TiReSe4 in P21/m / MACE-MPA-0 (machine-learned potential) (remark: doubtful: it includes the strain energy of another functional's geometry) / formation energy -0.7 eV per atom
Ga5AlP6 in C222 / PBEsol+D3(BJ) / hole effective mass (harmonic mean over directions) 0.233 mₑ